{"formula": "titanium nitride", "sg": "Fm-3m, No. 225", "case": "brittle cleavage along a (100) sheet of Ni solutes occupying Ti lattice sites, 2.79 Ni per nm² or 1 per 4 primitive cells of the plane, neutral cell, cut between atomic planes 2.12 Å apart, with Ti and N outermost on both sides", "xc": "r²SCAN+rVV10 on r²SCAN geometries", "remark": "not checked against measurements", "change in work of separation per Ni solute atom vs. the undoped crystal, without surface relaxation [eV]": -0.16, "maximum traction under rigid separation (estimated at the r2SCAN peak-traction opening) [GPa]": 32.3, "peak traction change Δσ_max/σ_max,0 relative to the pure crystal (estimated at the r²SCAN peak opening) [%]": -4.8}